Calculated properties

Calculations on the Mn₆Co₅Ge(010) surface (#65) (slab thickness = 6.0 Å) with GGA-PBEsol yield a work function of 4.83 eV.

Calculations on Sr₄N₂HBr (#166) with HSE06 hybrid DFT yield a theoretical width of the largest electronic gap close to E_F of 2.934 eV and a theoretical E_LUMO − E_HOMO of 2.934 eV.

With SCAN0, we obtain for InCdTiCl6 (P312) a theoretical E_LUMO − E_HOMO of 3.703 eV and a highest spin moment of any atom of 0.909 Bohr magnetons.

With GGA-PBEsol, we obtain for Fe3Ge (Fm-3m) (remark: doubtful: the average over energy may be far from the value at the Fermi level itself, and can even change the other way) a density of states within about 0.4 eV of the Fermi energy of 0.882 states/eV per atom and a spin polarization near the Fermi level of 1.11 %.

With r2SCAN+rVV10+SOC, we obtain for ordered Al₀.₇₅Ga₀.₂₅P₀.₇₅Sb₀.₂₅ (#38) a volume per atom of 22.3 Å3/atom.

With r2SCAN-L, we obtain for ordered SrNi₂Mg₁.₅Zn₁.₅ (#65) a ΔE_f of -0.14 eV/atom.

Calculations on Mg2VBr6 (C2/m) with r2SCAN meta-GGA yield a highest spin moment of any atom of 2.663 Bohr magnetons.

With GGA-PBEsol, we obtain for a Ga dopant on an In site (site 1 of 6) in AgIn₆Au₅Sn₃ (#1) (sublattice concentration 1/12) a lattice constant a of 4.580 Å, a b of 7.969 Å, a c-axis lattice parameter of 10.36 Å, a ⟨d_NN⟩ (dopant site, 10-fold coordination) of 3.050 Å and a ΔV/V (per-atom volumes) of -0.939 %.

Calculations on Hf₃Zn₂Pb (#123) with MACE-MPA-0 (machine-learned potential) (remark: doubtful: it relaxed to a cell whose proportions differ from the given one's by over 8%) yield a bulk modulus B_0 of 101 GPa.

With r2SCAN meta-GGA, we obtain for Sc₂SbS (#166) a volume per atom of 21.3 Å3/atom.

Calculations on Mg₃Ge₂ (#96) with MACE-MPA-0 (machine-learned potential) (remark: doubtful: it relaxed to a cell whose proportions differ from the given one's by over 8%) yield a lowest optical-branch frequency at the BZ center (negative for an imaginary mode) of 45.64 cm-1.

With GGA-PBEsol, we obtain for Mo₂RhNi (#139) a density of states within about 0.2 eV of the Fermi energy of 0.949 states/eV per atom and an avg. Fermi velocity v_F of 3.506 10⁵ m/s.